Computed values

Compound, Space group, Case, Functional, Remark, Result
cobalt (Co), "P6₃/mmc, #194", "under (112̄2)[112̄3̄] shear, all other stress components relaxed", PBEsol, -, small-strain shear modulus 142 GPa
reaction H2* + Cl* → HCl* + H* on Si-terminated C54-TiSi2(111) precovered with 10.3 Cl per nm², -, simulation cell of 1.36 nm² in the surface plane, optB88-vdW//rev-vdW-DF2, "the same calculation in rev-vdW-DF2 missed its lab check on clean surfaces' barriers; the layer has a lower arrangement that the search missed; the barrier may be far too high, as the path may not begin at the reactant's lowest pose; the surface itself rearranges; may include a further rebuilding of the surface; a lower path, on which other bonds change too, may exist", "change in transition-state energy from the clean surface, with both energies relative to the gas 1.05 eV"